1. monoclinic ZrO2 (P21/c), Rh on Zr's site, charge 0, spin 1/2, about C1 symmetry, nucleus: Rh with 6 O at 1.90 to 2.21 Å, part of the defect and with the most spin: DD-PBE0 on HSE06 geometries Voronoi spin population of the atom 0.689 electrons
2. heavily doped CdTe (F-43m) with 3.12% substitution of Te by Cl ([Cl] = 4.5×10²⁰ cm⁻³), neutral dopants in a periodic supercell, lattice constants fixed at the undoped r2SCAN+rVV10 values, without SOC: HSE06 on r²SCAN geometries (remark: this method missed its lab check; the sampled k-points may miss some valleys) absorption-edge blueshift for the pristine host with as many added electrons and a uniform compensating background 1.110 eV, m*_opt (undoped host + jellium, same electron concentration) 0.338 m0, Drude plasma frequency of the pristine host with the same electron concentration and a uniform compensating background 1.36 eV
3. 4H-SiC(0001), with one OH on each top Si atom, reaction O-H* + Si2Cl6 → O-Si(SiCl3)Cl2* + HCl (first ligand exchange; SiCl3 = trichlorosilyl), 0.98 nm² cell: HSE06-D3(BJ)//r²SCAN+rVV10 (remark: not checked against measurements; on the hexagonally stacked one of this polytype's two terraces) E_ads before reaction (negative = bound) -0.62 eV, overall reaction energy ΔE (isolated reactants → isolated products) -0.28 eV, final-state energy with the by-product desorbed, referenced to the isolated reactants (best site found) -0.41 eV, reaction energy from isolated reactants to adsorbed products (before desorption) -0.51 eV, energy required to desorb the gaseous product 0.23 eV
4. ordered Hf0.5Zr0.5O2 (#7), Sc–Sc defect pair (Sc_Hf–Sc_Hf), polar orthorhombic phase, Hf and Zr in alternate (001) planes, charge -1, spin 1/2, about C1 symmetry, nucleus: O with 2 Zr at 2.04 to 2.14 Å and 1 Hf at 2.15 Å, 2.77 Å from the atom with the most spin: PBEsol on HSE06 geometries (remark: this charge is never the stable one) ¹⁷O A_iso -3.73 MHz, axial component of the ¹⁷O hyperfine tensor, (A∥ − A_iso)/2 -4.82 MHz, ¹⁷O quadrupolar coupling constant CQ 1.82 MHz, Voronoi spin population of the atom 0.029 electrons
5. amorphous ternary oxide containing gallium and zinc in a mole ratio of 2 to 1, O atom (bonded to 2 Ga and 1 Zn; 2.87 Å from the defect) at an O vacancy with one H 3.4 Å away (charge +1; as H on metal; the missing O was bonded to 2 Ga and 1 Zn; the metals nearest to the vacant site are Ga at 1.7 Å, Ga at 2.0 Å, Zn at 2.1 Å, Ga at 3.3 Å and Zn at 3.4 Å): r²SCAN (remark: such values missed their lab check; a learned potential made the glass) ¹⁷O quadrupolar coupling constant C_Q 5.44 MHz, ηQ 0.48
6. interface-adjacent O interstitial in the Al2O3/Al0.25Ga0.75N(0001) heterostructure, 0.5 Å into the Al0.25Ga0.75N from interface 1, the Ga face, (0001), of Al0.25Ga0.75N against Al2O3, bonded to 1 Al + 3 Ga at charge +2, bonded to 1 Al + 2 Ga at charge -2: r²SCAN (remark: one site in one model; includes a wider rearrangement of the stack; the defect moves or rebonds away from this site; its depth differs with its charge; the same calculation in HSE06 missed its lab check) Hubbard U of the defect level, U_eff, with q = 0 as the middle charge state 1.74 eV, Hubbard U of the defect level, U_eff, with q = -1 as the middle charge state -0.03 eV
7. ZnEt2 adsorbed on Ge(100)-(2×1), with one SH and one H on each dimer, and every SH on the same side of the row, adsorbed without dissociation, 0.78/nm²: r²SCAN+rVV10 (remark: at best metastable, as a reacted form is lower in r2SCAN+rVV10) net Bader charge of the adsorbate -0.03 e, adsorbate-induced shift of the vacuum level 0.04 eV
8. hydroxyl-covered α-Al2O3(0001) surface bearing 15.3 bridging OH groups nm⁻², reaction O-H* + Fe(iPr-amd)2 → O-Fe(iPr-amd)* + HiPr-amd (first ligand exchange; iPr-amd = N,N'-diisopropylacetamidinato), 1.37 nm² supercell: transition-state theory on r²SCAN+rVV10 (remark: this method missed its lab check on barriers; crowded by its periodic images; the products lie above the transition state) log₁₀ of the first-order rate constant for reaction from the adsorbed state, in s⁻¹, at 100 °C 10.0, log₁₀ of the first-order rate constant for reaction from the adsorbed state, in s⁻¹, at 200 °C 10.6, log₁₀ of the first-order rate constant for reaction from the adsorbed state, in s⁻¹, at 300 °C 11.0, log₁₀ of the first-order rate constant for reaction from the adsorbed state, in s⁻¹, at 400 °C 11.2
9. TiN (#225), ordered alloy with Fe substituting for 1 of 8 Ti atoms, neutral Ti7FeN8 cell of symmetry Fm-3m, in tension along [100], other stresses relaxed: r²SCAN ε_trans (⊥ load, ⊥ [010]) at ε_axial = +1% -0.2 %, ε_trans (⊥ load, ⊥ [010]) at ε_axial = +2.5% -0.5 %, ε_trans (⊥ load, ⊥ [010]) at ε_axial = +5% -0.9 %, ε_trans (⊥ load, ⊥ [010]) at ε_axial = +7.5% -1.3 %, ε_trans (⊥ load, ⊥ [010]) at ε_axial = +10% -1.6 %, ε_trans (⊥ load, ⊥ [010]) at ε_axial = +12.5% -1.9 %
10. Si3N4/Al0.25Ga0.75N structure with polar interfaces, N atom (bonded to 2 Si at 1.74 to 1.75 Å and 1 Al at 1.90 Å; 0.0 Å from the defect's centre; 1.1 Å into the amorphous Si3N4 from the interface at the metal face (0001) of Al0.25Ga0.75N) at an N dangling bond (backed by two Si and one Al) (charge -1; 1.1 Å into the amorphous Si3N4 from the interface at the metal face (0001) of Al0.25Ga0.75N) in a stack: HSE06 ΔSCF (remark: atoms' shifts narrowly missed their lab check; one small model of the interface) ΔBE (N 1s, same atom, with defect minus without) -2.66 eV
11. InF3(01-12) slab, ligand transfer F* + AlH(CH3)2 → H* + AlF(CH3)2, which hands H to a top In atom (originally bonded to 6 F), 1.17 nm² supercell: ωB97M-V//r²SCAN+rVV10 (remark: not checked against measurements) reactant adsorption energy before reaction (negative means binding) -2.37 eV, overall reaction energy, separated reactants to separated products -0.63 eV, reaction energy from the separated reactants to the adsorbed products, before desorption -2.55 eV, energy change on desorption of the gaseous product 1.92 eV
12. model 4 of the SiO2/Si(001) interface, O atom (bonded to 2 Si at 1.63 to 1.64 Å with an angle of 130°; 2.0 Å from the defect's centre; 2.4 Å into the amorphous SiO2 from the interface) at a Si dangling bond (backed by three O) with added F (charge 0; 4.0 Å into the amorphous SiO2 from the interface) in a stack: r²SCAN ΔSCF on HSE06 geometries (remark: atoms' shifts narrowly missed their lab check; one small model of the interface) ΔBE (O 1s, same atom, with defect minus without) 0.29 eV
13. amorphous In-Zn oxide (In:Zn = 2:1), O atom (bonded to 3 In at 2.12 to 2.18 Å), defect-free, quenched sample 5: LAK on r²SCAN geometries (remark: such values missed their lab check; a learned potential made the glass) ¹⁷O quadrupolar coupling constant C_Q 2.76 MHz
14. gas-phase dissociation SbMe2(tBu) → SbMe(tBu) + CH3: ωB97M-V//ωB97X-D3(BJ) (remark: not checked against measurements) 0 K bond dissociation energy 2.53 eV
15. gas-phase ligand-exchange reaction BBr2CH2CH3 + Zn(C2H5)2 → BBr(CH2CH3)2 + Zn(C2H5)Br: ωB97X-D3(BJ) bond length r(B–Br) (reactant 1, reacting bond) 1.91 angstrom, Mayer bond order (MBO) of the reactive B–Br bond in the first reactant 1.33, Hirshfeld partial charge on the B atom of the first reactant 0.14 e, reacting Zn-C bond distance in reactant 2 1.96 angstrom, Mayer bond order of the second reactant's reacting zinc–carbon bond 0.97, net atomic charge of Zn in the second reactant from Hirshfeld analysis 0.48 e
16. Au_6 adsorbed on pristine rutile TiO2(110), without surface reaction: GGA-PBEsol (remark: the same calculation in r2SCAN+rVV10 missed its lab check; depends on the slab's thickness) energy change on going from the flat-lying to the heaped or upright form -0.32 eV
17. scission of surface-bound COH into surface-bound OH and a carbon adatom on the Al/Ru termination of RuAl(110): r²SCAN+rVV10//rev-vdW-DF2 (remark: the same calculation in rev-vdW-DF2 missed its lab check; the slab's lower magnetic state isn't used) activation energy from the adsorbed reactant 0.93 eV
18. the aqueous cleavage of the Sn-O bond of SnF3-OSi(OH)3 (a cluster model of a silicate of Sn) by H2O2 (keeping its O-O bond), 3 further explicit waters, etchant at 1 mol/L, a path on which the metal first binds the new group: PBE0-D3(BJ)/SMD//B3LYP-D4 (remark: this method missed its lab check; includes the metal's uptake of water; the metal may hold too few waters; forms with a further bridge, which can be much lower, were left out) reactant-complex free energy at 25 °C, referenced to the free reactants -103.0 kJ mol⁻¹, Gibbs energy of activation Δ‡G for TS1 measured from the isolated reactants (formation of the Sn-O bond, 25 °C) -50.9 kJ mol⁻¹, free energy of intermediate 1 (bond not yet cleaved, new ligand other than water bound to the metal) at 25 °C with respect to the separated reactants -97.1 kJ mol⁻¹, Gibbs free energy of TS2 (2 H transfers) relative to the separated reactants at 25 °C -82.5 kJ mol⁻¹, ΔG(IM2) relative to isolated reactants (bond unbroken, new metal-bound group other than H₂O, T = 25 °C) -87.7 kJ mol⁻¹, free energy at 25 °C of the third activated complex (cleavage of the Sn-O bond) with the separated reactants taken as zero -32.0 kJ mol⁻¹
19. siloxane-reconstructed bare α-quartz SiO2(0001) after addition of HF at 7.0 nm⁻², recoil ejection of H2O from the surface, 0.8502 eV recoil of H2O as a whole along the outward surface normal, no covalent bonds to the surface, O 0.60 Å below the highest atom, 1.44 nm² cell, 0 K, single trajectory: r²SCAN molecular dynamics (remark: may be off, as the trajectory didn't conserve energy well) maximum atomic displacement in the slab as the H2O clears the surface 0.36 angstrom
20. dimerized Si0.5Ge0.5(100)-(2×1) with all dimer atoms singly capped by hydrogen, etch step (*Ge)2(*SiH)Ge• + SF4(g) → (*Ge)2(*SiH)GeF + SF3(g) (the dangling bond taking F from SF4), cell area 1.22 nm²: transition-state theory on HSE06-D3(BJ)//r²SCAN+rVV10 with a ωB97M-V cluster correction (remark: r2SCAN+rVV10 missed its lab check on barriers; one random arrangement of the alloy; semilocal DFT tends to lower or remove radicals' barriers) log10(r/s⁻¹) for barrier crossing per vacant site from the gas at 1 Torr and 25 °C -4.5, log10(r/s⁻¹) for barrier crossing per vacant site from the gas at 1 Torr and 250 °C -1.8, log10(r/s⁻¹) for barrier crossing per vacant site from the gas at 1 Torr and 600 °C -0.1, base-10 logarithm of the first-order rate constant in s⁻¹ for reaction of the adsorbed reactant at 25 °C 4.4, base-10 logarithm of the first-order rate constant in s⁻¹ for reaction of the adsorbed reactant at 250 °C 8.1
21. p(2×1)-O/W(110) (0.5 ML, threefold hollow), surface O atom (bonded to 3 W, and to Al of the adsorbate; 0.2 Å above the adsorbate-free surface's top heavy atom; one of 2 alike) beside the adsorbed product of the step AlMe3 → AlMe2* + Me*, coverage = 0.88/nm2: RPBE ΔSCF on r²SCAN+rVV10 geometries (remark: its lab check passed, but had no case like this; the product may have lower forms) O 1s core-level binding energy (CLBE, Fermi-level reference, aligned to one measured peak) 531.10 eV
22. Ti5Si3 (#193), Mn5Si3 prototype, [0001] tensile loading, all other stresses zero: RPBE (remark: not checked against measurements; in r2SCAN an instability sets in before the peak) ε_eng at peak tensile stress 22.5 %
23. amorphous ternary oxide containing indium and gallium in a mole ratio of 1 to 1, O atom (bonded to 3 In and 1 Ga; 3.21 Å from the defect) at an O vacancy holding one H (charge -1; as H on metal; the missing O was bonded to 4 In; nearest metals In at 2.0 Å, In at 2.1 Å, In at 2.3 Å, In at 2.4 Å and In at 3.8 Å): r²SCAN (remark: such values missed their lab check; a learned potential made the glass; it may ionize in a larger cell; metals trap two of the electrons, and in HSE06 such forms are almost never as stable as charge +1) ¹⁷O quadrupolar coupling constant C_Q 3.14 MHz, ηQ 0.25
24. bixbyite In2O3, In-site vanadium, charge 0, spin 1, on the In site with 6 O at a mean 2.19 Å, about C2 symmetry, nucleus: In with 6 O at 2.12 to 2.25 Å, 3.35 Å from the atom with the most spin, mean of 2 alike: HSE (remark: the isotropic part lacks core polarization) ¹¹⁵In hyperfine A-tensor eigenvalue with the smallest absolute value 42.0 MHz, ¹¹⁵In A-tensor principal component (middle in magnitude) 42.1 MHz, largest-magnitude principal value of the ¹¹⁵In hyperfine tensor 44.5 MHz